{"formula": "Ge₂Sb₄SeTe₇", "sg": "P1", "case": "Bi dopant on a Sb site (site 3 of 4), 1/8 substitution", "xc": "SevenNet-l3i5 (machine-learned potential)", "remark": "doubtful: it includes the strain energy of another functional's geometry", "ΔE_sub [eV]": -0.23}
{"formula": "Ge3N4", "sg": "I-43d", "case": "S substituting for N, 1 in 16", "xc": "PBE+D3(BJ)", "remark": "doubtful: it includes the strain energy of another functional's geometry", "ΔE_sub [eV]": 2.27}
{"formula": "In4PAs3", "sg": "R3m", "case": "S substituting for As (site 1 of 3), 1 in 12", "xc": "DFT (r2SCAN)", "remark": "doubtful", "ΔE_sub [eV]": 0.08}
{"formula": "TaMoS₄", "sg": "P6̄m2", "case": "Sb dopant on a Mo site, 1/4 substitution", "xc": "SevenNet-l3i5 (machine-learned potential)", "remark": "doubtful: it includes the strain energy of another functional's geometry", "ΔE_sub [eV]": 3.95}
{"formula": "HgIn₂Se₄", "sg": "I4̄", "case": "Al dopant on a Hg site, 1/5 substitution", "xc": "PET-MAD-S 1.6 (machine-learned potential)", "ΔE_sub [eV]": -1.74}
{"formula": "Al₂InGaTeSe₃", "case": "Pb dopant on an Al site (next to 1 Ga and 3 Se) in a sheet, 1/8 substitution", "xc": "PBEsol+D3(BJ)", "remark": "doubtful: it includes the strain energy of another functional's geometry", "ΔE_sub [eV]": 1.79}
{"formula": "ordered Al₀.₅In₀.₅N", "sg": "Cm", "case": "P dopant on a N site (site 3 of 4), 1/16 substitution", "xc": "PET-OMAD-S (machine-learned potential)", "ΔE_sub [eV]": 2.15}
{"formula": "InGaO3", "sg": "R-3", "case": "Sn substituting for Ga, 1 in 8", "xc": "vdW-DF-C09", "remark": "doubtful: it includes the strain energy of another functional's geometry", "ΔE_sub [eV]": 1.37}